DFT results

| Formula | Space group | Case | Theory | Remark | Result |
|---|---|---|---|---|---|
| GeSi₂ | C2/m | +3.6% uniaxial strain along [100] | DFT (LDA) | - | calculated band gap Eg 0.2 eV |
| Na2CaOF2 | P4/mmm | +1% biaxial strain in the (001) plane | DFT-PBE | - | strain-induced change in total energy 0.954 meV per atom; ⟨σ∥⟩ (tension positive) 0.847 GPa |
| Al₄Ni₃Co | Im3̄m | +0.5% biaxial strain in the (001) plane | SevenNet-0 (machine-learned potential) | - | average volume per atom 12 A^3/atom |
| MgCaAsI | Pmm2 | - | DFT-PBE | - | static k value 10 |
| O1-NiO2 | P-3m1 | +1.5% biaxial strain in the (0001) plane | PET-OMAD-S+D3(BJ) (machine-learned potential) | without LO-TO splitting | highest phonon wavenumber at q = 0 (without LO–TO splitting) 625 cm-1 |
| tetragonal WMgSr₂O₆ | - | +1.6% uniaxial strain along [001], other dimensions held | DFT-PBE | - | electron band mass 1.32 m_0 |
| Cu3AgBr4 | P-43m | +2% biaxial strain in the (001) plane, other dimensions held | GFN1-xTB (tight binding) | - | strain-induced change in total energy 6.105 meV per atom; ⟨σ∥⟩ (tension positive) 1.800 GPa |
| CsCl-type AlPd | - | - | DFT (LDA) | - | average volume per atom 14 A^3/atom |